Calculated properties

Q: What does HSE06 hybrid DFT give for SrZn2As2 [P-3m1]?
A: The complexity factor of the holes in HSE06 is 0.9, the hole mass in HSE06, in the lightest direction is 0.26 mₑ, the hole mass in HSE06, in the heaviest direction is 0.59 mₑ, the least vertical distance from the holes' band to the next, near its edge, in HSE06 is 0.08 eV, the assured complexity factor of the holes in HSE06 is 0.9 and the assured density-of-states mass of the holes in HSE06 is 0.29 mₑ.

Q: What does HSE06 hybrid DFT give for Zn5Se4S [P3m1]?
A: The complexity factor of the holes in HSE06 is 0.9, the hole mass in HSE06, in the lightest direction is 0.44 mₑ, the least vertical distance from the holes' band to the next, near its edge, in HSE06 is 0.09 eV, the assured complexity factor of the holes in HSE06 is 0.9 and the assured density-of-states mass of the holes in HSE06 is 0.60 mₑ.

Q: What does HSE06 hybrid DFT give for changchengite (IrBiS)?
A: The complexity factor of the holes in HSE06 is 5.9, the hole mass in HSE06, in the lightest direction is 0.40 mₑ, the hole mass in HSE06, in the heaviest direction is 0.40 mₑ, the least vertical distance from the holes' band to the next, near its edge, in HSE06 is 0.27 eV, the assured complexity factor of the holes in HSE06 is 5.9 and the assured density-of-states mass of the holes in HSE06 is 1.30 mₑ.

Q: What does HSE06 hybrid DFT give for cubic calcium pyroniobate [Fd3̄m, cubic]?
A: The complexity factor of the holes in HSE06 is 1.8, the hole mass in HSE06, in the lightest direction is 2.83 mₑ, the hole mass in HSE06, in the heaviest direction is 2.83 mₑ, the least vertical distance from the holes' band to the next, near its edge, in HSE06 is 0.00 eV, the assured complexity factor of the holes in HSE06 is 1.8 and the assured density-of-states mass of the holes in HSE06 is 4.20 mₑ.

Task: estimate the HSE06 hybrid DFT result for triclinic AgOF [P1̄, triclinic] (remark: without spin-orbit coupling).
Answer: complexity factor of the holes in HSE06 3.7, hole mass in HSE06, in the lightest direction 0.72 mₑ, least vertical distance from the holes' band to the next, near its edge, in HSE06 0.01 eV, assured complexity factor of the holes in HSE06 3.1 and assured density-of-states mass of the holes in HSE06 2.61 mₑ

Task: estimate the HSE06 hybrid DFT result for Zn2BeO3 [Imm2].
Answer: complexity factor of the holes in HSE06 2.2, hole mass in HSE06, in the lightest direction 0.53 mₑ, hole mass in HSE06, in the heaviest direction 11.22 mₑ, least vertical distance from the holes' band to the next, near its edge, in HSE06 0.19 eV, assured complexity factor of the holes in HSE06 2.2 and assured density-of-states mass of the holes in HSE06 2.01 mₑ

Task: estimate the HSE06 hybrid DFT result for AgIn3P2Se2 [P-4m2].
Answer: complexity factor of the holes in HSE06 0.9, hole mass in HSE06, in the lightest direction 0.61 mₑ, hole mass in HSE06, in the heaviest direction 1.08 mₑ, least vertical distance from the holes' band to the next, near its edge, in HSE06 0.07 eV, assured complexity factor of the holes in HSE06 0.9 and assured density-of-states mass of the holes in HSE06 0.67 mₑ

Task: estimate the HSE06 hybrid DFT result for scheelite strontium tungsten oxide [I4₁/a, tetragonal].
Answer: complexity factor of the holes in HSE06 1.0, hole mass in HSE06, in the lightest direction 2.80 mₑ, hole mass in HSE06, in the heaviest direction 10.12 mₑ, least vertical distance from the holes' band to the next, near its edge, in HSE06 0.03 eV, assured complexity factor of the holes in HSE06 1.0 and assured density-of-states mass of the holes in HSE06 3.12 mₑ

Q: What does HSE06 hybrid DFT give for tetragonal CdBeSi₂P₄ [I4̄, tetragonal]?
A: The complexity factor of the holes in HSE06 is 1.5, the hole mass in HSE06, in the lightest direction is 0.53 mₑ, the hole mass in HSE06, in the heaviest direction is 0.53 mₑ, the least vertical distance from the holes' band to the next, near its edge, in HSE06 is 0.05 eV, the assured complexity factor of the holes in HSE06 is 1.5 and the assured density-of-states mass of the holes in HSE06 is 0.69 mₑ.

Q: What does HSE06 hybrid DFT give for orthorhombic disilver trioxide [Fdd2, orthorhombic]?
A: The complexity factor of the holes in HSE06 is 1.0, the hole mass in HSE06, in the lightest direction is 1.60 mₑ, the hole mass in HSE06, in the heaviest direction is 3.54 mₑ, the least vertical distance from the holes' band to the next, near its edge, in HSE06 is 0.09 eV, the assured complexity factor of the holes in HSE06 is 1.0 and the assured density-of-states mass of the holes in HSE06 is 2.01 mₑ.

Task: estimate the HSE06 hybrid DFT result for orthorhombic silicon monophosphide.
Answer: complexity factor of the holes in HSE06 1.7, hole mass in HSE06, in the lightest direction 0.71 mₑ, hole mass in HSE06, in the heaviest direction 1.78 mₑ, least vertical distance from the holes' band to the next, near its edge, in HSE06 0.31 eV, assured complexity factor of the holes in HSE06 1.7 and assured density-of-states mass of the holes in HSE06 1.64 mₑ

Task: estimate the HSE06 hybrid DFT result for orthorhombic ethanedinitrile [Pbca, orthorhombic].
Answer: complexity factor of the holes in HSE06 1.1, hole mass in HSE06, in the lightest direction 2.58 mₑ, hole mass in HSE06, in the heaviest direction 6.33 mₑ, least vertical distance from the holes' band to the next, near its edge, in HSE06 0.04 eV, assured complexity factor of the holes in HSE06 1.1 and assured density-of-states mass of the holes in HSE06 3.35 mₑ

Q: What does HSE06 hybrid DFT give for rhombohedral AlZnSbTe [R3m, rhombohedral]?
A: The complexity factor of the holes in HSE06 is 1.1, the hole mass in HSE06, in the lightest direction is 0.30 mₑ, the hole mass in HSE06, in the heaviest direction is 0.81 mₑ, the least vertical distance from the holes' band to the next, near its edge, in HSE06 is 0.06 eV, the assured complexity factor of the holes in HSE06 is 1.1 and the assured density-of-states mass of the holes in HSE06 is 0.40 mₑ.

Q: What does HSE06 hybrid DFT give for Al3BN4 [Cm]?
A: The complexity factor of the holes in HSE06 is 2.0, the hole mass in HSE06, in the lightest direction is 0.61 mₑ, the hole mass in HSE06, in the heaviest direction is 4.03 mₑ, the least vertical distance from the holes' band to the next, near its edge, in HSE06 is 0.00 eV, the assured complexity factor of the holes in HSE06 is 2.0 and the assured density-of-states mass of the holes in HSE06 is 2.08 mₑ.

Q: What does HSE06 hybrid DFT give for BaAg2SnS4 [I222]?
A: The complexity factor of the holes in HSE06 is 1.0, the hole mass in HSE06, in the lightest direction is 0.37 mₑ, the hole mass in HSE06, in the heaviest direction is 0.79 mₑ, the least vertical distance from the holes' band to the next, near its edge, in HSE06 is 1.76 eV, the assured complexity factor of the holes in HSE06 is 1.0 and the assured density-of-states mass of the holes in HSE06 is 0.48 mₑ.